Calculated properties

Within rev-vdW-DF2, Vac(N)× (site 2 of 2) in BN in P6̄m2 (B-rich case, periodic cell with 48 atoms) is found to have an energy of formation of 5.18 eV. Vac(Si)× (site 7 of 9) in ordered Sn₀.₁Si₀.₉ in Cm (Si-rich case, periodic cell with 30 atoms) was studied in r2SCAN meta-GGA (remark: doubtful: a label or description may not fit the structure that was computed), where its energy of formation equals 3.67 eV.